Computed values

| Compound | Symmetry | Method | Remark | Mixing energy relative to HfTaGe and TiTaGe in the P4/nmm structure [meV/atom] |
|---|---|---|---|---|
| Ge4Hf3Ta4Ti | I4mm, No. 107 | AM05 | doubtful: it includes the strain energy of another functional's geometry | 8.266 |